{"formula": "low-density amorphous InGaZnO4 (5.53 g/cm³)", "case": "Zn atom (neighbours O at 1.94, 1.99 and 2.02 Å; H at 1.65 Å; nearest metal Zn at 2.92 Å; 1.65 Å from the defect) at interstitial H (charge -1; as H on metal; nearest metals Zn at 1.7 Å, Zn at 1.7 Å, Ga at 3.3 Å, Zn at 3.5 Å and In at 3.7 Å)", "xc": "r2SCAN", "remark": "not checked against measurements; a learned potential made the glass; usually not the lowest form at this charge; without the cell's charged background, about 0.2 eV higher per unit of positive charge; with the core hole its sign may differ", "initial-state Zn 1s binding-energy shift (relative to its element's mean in the defect-free film) [eV]": -0.08, "initial-state Zn 1s binding-energy shift (relative to the same atom without the defect) [eV]": -0.99}